Task: estimate the r2SCAN+rVV10 result for CaGa4Se7 in Pmn2_1, No. 31.
Answer: m_e* along a 0.18 mₑ, electron mass parallel to the c-axis 0.37 mₑ and b-axis electron effective mass 0.56 mₑ

Q: What does r2SCAN+rVV10 give for PaAt4 in C2/m?
A: The m_e* along a is 16 mₑ and the b-axis electron effective mass is 24 mₑ.

Task: estimate the r2SCAN meta-GGA result for Li3Y2TiS6 in C2/m, No. 12.
Answer: m_e* at 15° from [10−1] 0.70 mₑ, m_e* at 16° from [101] 1.3 mₑ and b-axis electron effective mass 1.3 mₑ

Task: estimate the r2SCAN+U result for CoPdO3 in R-3.
Answer: in-plane (ab) electron effective mass 2.7 mₑ and electron mass parallel to the c-axis 4.5 mₑ

Task: estimate the r2SCAN meta-GGA result for Ca4FeNi2C5 in C2/m, No. 12.
Answer: m_e* at 14° from [10−1] 0.54 mₑ, m_e* at 5° from [101] 1.9 mₑ and b-axis electron effective mass 2.9 mₑ

Task: estimate the r2SCAN meta-GGA result for Ag2PdO2 in Immm.
Answer: b-axis electron effective mass 0.47 mₑ, m_e* along a 0.54 mₑ and electron mass parallel to the c-axis 0.79 mₑ

Q: What does r2SCAN+U give for Rb2NaUCl8 in P2/m?
A: The m_e* at 2° from [101] is 9.0 mₑ.

Q: What does r2SCAN+rVV10 give for C17H12N2O in P-1, No. 2?
A: The electron effective mass in a direction tilted 6 degrees from the a axis is 2.8 mₑ, the electron effective mass at 11° from the c axis is 5.8 mₑ and the effective electron mass at 3° to the b* axis is 44 mₑ.